bare alpha-Al₂O₃ (0001), surface Al atom (bonded to 3 O, and to F of the adsorbate; 0.5 Å above the adsorbate-free surface's top heavy atom; one of 2 alike) beside reacted WF6 (split into F4W (on Al and O) and 2 × F (on Al)), adsorbate coverage of 0.73 per nm² | r2SCAN ΔSCF on r2SCAN+rVV10 geometries (remark: its lab check passed, but had no case like this; its calibration, in a metal, may not carry over; other products may be lower) | core-level Al 2p3/2 binding energy (from the vacuum level of the adsorbate-free surface, calibrated to one measured line): 78.49 eV
F-covered AlN(0001) (3 F per 4 topmost Al), surface Al atom (bonded to F and 3 N; 1.8 Å below the surface's top heavy atom; one of 6 alike) | r2SCAN ΔSCF on r2SCAN+rVV10 geometries (remark: its lab check passed, but had no case like this; the slab has an unscreened polarization field; its calibration, in a metal, may not carry over) | core-level Al 2p3/2 binding energy (from the vacuum level, calibrated to one measured line): 80.69 eV
bare NiAl(110), surface Al atom (bonded to 6 Ni and 3 Al, and to O of the adsorbate; 0.1 Å above the adsorbate-free surface's top heavy atom) beside intact adsorbed COS, coverage 1.08 per nm² | PBEsol ΔSCF on r2SCAN+rVV10 geometries (remark: its lab check passed, but had no case like this; its calibration, in a metal, may not carry over; at best metastable, as a reacted form is lower) | core-level Al 2p3/2 binding energy (from the Fermi level, calibrated to one measured line): 72.98 eV